Computed values

According to DFT (LDA), Ga2Se2Te (space group R-3m, no. 166) has a density of states within about 0.2 eV of the Fermi level of 0.304 states/eV per atom, a shear modulus (Hill average) of 19.97 GPa, a Young's modulus (Hill average) of 52.83 GPa, an elastic constant C11 of 116.5 GPa, an elastic constant C12 of 46.93 GPa and an elastic constant C13 of 35.85 GPa.